Calculated properties

RPBE on rescaled r²SCAN geometries run on tantalum(IV) carbide (space group Fm-3m), free-standing [100] nanowire (d = 0.76 nm), 18 atoms per unit cell, composition Ta9C9, T = 300 K, transport along the wire axis (remark: not checked against measurements) finished: ballistic conductance Gb = 5.03 G₀, ballistic conductance per unit area = 0.857 ×10¹⁵ S/m², per-area ballistic conductance ratio (G/A)/(G/A)_bulk = 0.922, σ/σ_bulk in the constant relaxation time approximation with τ = τ_bulk = 0.754
RPBE on rescaled r²SCAN geometries run on tantalum monoarsenide (space group I4_1md), free-standing [100] nanowire (d = 1.86 nm), 54 atoms per unit cell, composition Ta27As27, T = 300 K, transport along the wire axis (remark: not checked against measurements; partly reconstructed from the ideal cut) finished: ballistic conductance G with a rigid -0.2 eV shift of the Fermi level = 8.22 G₀, ballistic conductance G with a rigid -0.1 eV shift of the Fermi level = 7.12 G₀, ballistic conductance G with a rigid +0.1 eV shift of the Fermi level = 6.94 G₀, ballistic conductance G with a rigid +0.2 eV shift of the Fermi level = 8.93 G₀
RPBE on rescaled r²SCAN geometries run on OsAl (space group Pm-3m), free-standing [110] nanowire (d = 0.45 nm), 5 atoms per unit cell, composition Al3Os2, T = 300 K, transport along the wire axis (remark: not checked against measurements; partly reconstructed from the ideal cut) finished: ballistic conductance Gb = 2.74 G₀, ballistic conductance per unit area = 1.31 ×10¹⁵ S/m², per-area ballistic conductance ratio (G/A)/(G/A)_bulk = 0.980, σ/σ_bulk in the constant relaxation time approximation with τ = τ_bulk = 0.734, majority-spin ballistic conductance fraction G_maj/(G_maj + G_min) = 47 %
PBEsol on rescaled r²SCAN geometries run on Al3Ir (space group P6_3/mmc), free-standing [2-1-10] nanowire (d = 1.6 nm), 56 atoms per unit cell, composition Al42Ir14, T = 300 K, transport along the wire axis (remark: not checked against measurements; partly reconstructed from the ideal cut; a slightly lower magnetic state may exist) finished: ballistic conductance G with a rigid -0.2 eV shift of the Fermi level = 8.75 G₀, ballistic conductance G with a rigid -0.1 eV shift of the Fermi level = 7.60 G₀, ballistic conductance G with a rigid +0.1 eV shift of the Fermi level = 8.06 G₀, ballistic conductance G with a rigid +0.2 eV shift of the Fermi level = 9.09 G₀
r2SCAN meta-GGA run on hafnium(III) nitride (space group Fm-3m), free-standing [100] nanowire (d = 1.02 nm), 32 atoms per unit cell, composition Hf16N16, T = 300 K, transport along the wire axis (remark: not checked against measurements) finished: ballistic conductance Gb = 8.57 G₀, ballistic conductance per unit area = 0.817 ×10¹⁵ S/m², per-area ballistic conductance ratio (G/A)/(G/A)_bulk = 0.763, σ/σ_bulk in the constant relaxation time approximation with τ = τ_bulk = 0.539
RPBE on rescaled r²SCAN geometries run on gold dialuminide (space group Fm-3m), free-standing [110] nanowire (d = 0.77 nm), 11 atoms per unit cell, composition Al7Au4, T = 300 K, transport along the wire axis (remark: not checked against measurements) finished: ballistic conductance Gb = 4.71 G₀, ballistic conductance per unit area = 0.758 ×10¹⁵ S/m², per-area ballistic conductance ratio (G/A)/(G/A)_bulk = 1.09, σ/σ_bulk in the constant relaxation time approximation with τ = τ_bulk = 1.02
RPBE on rescaled r²SCAN geometries run on Ni2Al3 (space group P-3m1), free-standing [2-1-10] nanowire (d = 1.15 nm), 31 atoms per unit cell, composition Al19Ni12, T = 300 K, transport along the wire axis (remark: not checked against measurements) finished: ballistic conductance G with a rigid -0.2 eV shift of the Fermi level = 7.09 G₀, ballistic conductance G with a rigid -0.1 eV shift of the Fermi level = 6.48 G₀, ballistic conductance G with a rigid +0.1 eV shift of the Fermi level = 6.26 G₀, ballistic conductance G with a rigid +0.2 eV shift of the Fermi level = 6.47 G₀
PBEsol on rescaled r²SCAN geometries run on Ta2Si (space group I4/mcm), free-standing 0.65 nm diameter [110] nanowire, 18 atoms per repeat, as Ta12Si6, 300 K, current along the wire (remark: not checked against measurements) finished: ballistic conductance G with a rigid -0.2 eV shift of the Fermi level = 1.00 G₀, ballistic conductance G with a rigid -0.1 eV shift of the Fermi level = 1.07 G₀, ballistic conductance G with a rigid +0.1 eV shift of the Fermi level = 1.93 G₀, ballistic conductance G with a rigid +0.2 eV shift of the Fermi level = 1.93 G₀